ωB97X-D3(BJ) run on gaseous InO2, name: indium dioxide finished: shortest centre–ligand In–O bond distance = 1.817 Å, longest In–O distance from the central atom to a ligand = 1.960 Å, oxygen–indium–oxygen angle = 180 °
HSE06-D3(BJ)//r²SCAN+rVV10 run on amorphous Si3N4 surface terminated with 4.3 NH2 and 4.3 NH per nm², etch step (*N)2Si(OH)2 + H2O(g) → (*N)Si(OH)3 + *NH (H2O breaking the Si-N back bond; once the site has reacted with 1 H2O), at the Si that starts bonded to O at 1.63, O at 1.66, N at 1.75 and N at 1.79 Å, whose 1.75 Å bond breaks, 1.16 nm² cell (remark: not checked against measurements; one patch of a glass that a learned potential made; one site of one small amorphous model; the surface is metastable, as it has a lower form) finished: E_ads of the reactant (negative if bound) = -0.57 eV, product energy relative to the separated reactants at the best site found = -1.15 eV